DFT results

1. Ge2Sn2Si3C (Amm2): PET-MAD-S 1.6 (machine-learned potential) formation energy 0.33 eV per atom
2. Rb2InBiBr6 (R3): vdW-DF3-opt1 (remark: doubtful: it relaxed to a cell whose proportions differ from the given one's by over 8%) formation energy -1.40 eV per atom
3. Ca3Mg (P-6m2): r2SCAN+D3(BJ) formation energy 0.06 eV per atom
4. ordered Al0.4In0.2Ga0.4As (Cm): DFT-HSE06 formation energy -0.50 eV per atom
5. Sr2YScAg4Zn2 (C222): OFR2 (remark: doubtful: it includes the strain energy of another functional's geometry) formation energy -0.18 eV per atom
6. BaCaBeN2 (Cmcm): PET-OMAD-S (machine-learned potential) formation energy -0.82 eV per atom
7. Mo5RuRhAl (Pmm2): DFT-HSE06 formation energy -0.14 eV per atom
8. Ga7P4N3 (R3m): DFT (LDA) (remark: doubtful: it includes the strain energy of another functional's geometry) formation energy -0.31 eV per atom
9. LaRhNiZn (R3m): PET-OMat-S (machine-learned potential) formation energy -0.47 eV per atom
10. SrTi2Ir3 (P4/mmm): vdW-DF (remark: doubtful: it includes the strain energy of another functional's geometry) formation energy -0.72 eV per atom
11. CoAuIn4 (P4/mmm): r2SCAN+rVV10 formation energy -0.09 eV per atom
12. Cu2MnSiSe4 (Fmm2): OFR2 (remark: doubtful: it includes the strain energy of another functional's geometry) formation energy -0.38 eV per atom
13. europium digermanide (I4/mmm): DFT-r2SCAN formation energy -0.33 eV per atom
14. CdIn2SiP4 (I-42m): DFT-HSE06 formation energy -0.30 eV per atom
15. ordered Mg0.5Hg0.5Se (Pmn21): TPSS formation energy -0.71 eV per atom
16. CrNi3S4 (P-43m): DFT-HSE06 formation energy -0.38 eV per atom